DFT results

Within r²SCAN+rVV10, C6H8N2O4S [P21/m, #11] is found to have a number of 2p electrons per nitrogen atom in filled states of 3.8, an occupied N 2p band centre relative to the VBM of -6.27 eV, a number of 3p electrons per sulfur atom in filled states of 3.8 and an occupied S 3p band centre relative to the VBM of -3.84 eV.